Calculated properties

BaSrPd2As4 [Amm2]
functional: r2SCAN
ΔH_f: -0.9 eV atom⁻¹

Fr2TlVF6 [R-3m]
functional: r2SCAN+U
ΔH_f: -2.9 eV atom⁻¹